With transition-state theory on RPBE//r2SCAN+rVV10, we obtain for the etch step (*Si)2(*SiCl)SiCl + HCl(g) → (*Si)2SiCl2 + *SiHCl (HCl breaking the Si-Si dimer bond; biaxially strained by +2%) on Si(100)-(2×1):Cl with one Cl per dimer atom (simulation box with 1.23 nm² in-plane area) (remark: r2SCAN+rVV10 missed its lab check on barriers; a lower path may exist) a log10 of the reaction rate per free site in s⁻¹ from the gas phase at 1 Torr and 25 °C of -34.1, a log10 of the reaction rate per free site in s⁻¹ from the gas phase at 1 Torr and 250 °C of -18.3 and a log10 of the reaction rate per free site in s⁻¹ from the gas phase at 1 Torr and 600 °C of -9.8.